Simulation summary

1. Ag4Cu5 in C2/m: WC (remark: doubtful: it includes the strain energy of another functional's geometry) formation energy 0.1 eV per atom
2. tetragonal LaCu₂P₂(100) surface in I4/mmm, 7.7 Å thin film: DFT (LDA) work function 4.4 eV
3. orthorhombic CaCuP₂ in Cmcm: DFT (r2SCAN) volume 17 Å³ per atom
4. monoclinic InAt₃ in C2/m, 2D form, 1-layer slab: MS-B86bl (remark: doubtful: it includes the strain energy of another functional's geometry) formation energy -0.7 eV per atom